First-principles data

[PBEsol] α-cristobalite SiO2(101) surface with 4.9 single silanol groups per nm², band of the antisymmetric Si-O stretch of O bonded to two Si (one mode per cell) at the reacting site before the step O-SiMe3* + SiH(NMe2)3 → O-SiH(NMe2)2* + SiMe3(NMe2) (earlier: SiMe3(NMe2) binds at O-H and loses NMe2 as HNMe2), cell area 1.6 nm²: mean internuclear distance r of the bonds taking part in the stretch = 1.637 Å